Calculated properties

compound	method	remark	result
glassy (Al2O3)0.305(La2O3)0.258(HfO2)0.328(SiO2)0.109	r²SCAN with HSE06's shift	a learned potential made the glass	calculated Tauc band gap 5.80 eV; n (λ = 633 nm) 1.897
glassy Si0.71Al0.29O1.129N0.484	r²SCAN+rVV10	a learned potential made the glass	density (d) 2.772 g/cm³; E-modulus 137 GPa; mean number of nearest neighbours around a cation 4.10; mean bond length 1.718 Å; formation energy per atom (E_form) -2.36 eV/atom
glassy Ge14Si14Se58S14 (at.%)	r²SCAN with HSE06's shift	a learned potential made the glass	n (λ = 1550 nm) 2.188
melt-quenched amorphous Co81P19 (at.%)	r2SCAN meta-GGA	a learned potential made the glass	density (d) 8.163 g/cm³; mean coordination number (MCN) 11.9; mean bond length 2.481 Å; formation energy per atom (E_form) -0.0839 eV/atom
glassy (ZnO)0.48(SiO2)0.351(In2O3)0.17	r²SCAN with HSE06's shift	a learned potential made the glass	n (λ = 633 nm) 1.842
amorphous Ge48Se46S6	r²SCAN with HSE06's shift	a learned potential made the glass	n (λ = 1550 nm) 3.454
glassy Al2O3–Y2O3 (85 mol% Al2O3, 15 mol% Y2O3)	r²SCAN+rVV10	a learned potential made the glass	density (d) 3.547 g/cm³; E-modulus 145 GPa; mean number of nearest neighbours around a cation 4.79; mean bond length 1.910 Å; formation energy per atom (E_form) -3.33 eV/atom
glassy Ge34Sb30Te36 (at.%)	r²SCAN with HSE06's shift	a learned potential made the glass; this method failed a lab check: Tauc gap, between like materials	calculated Tauc band gap 0.242 eV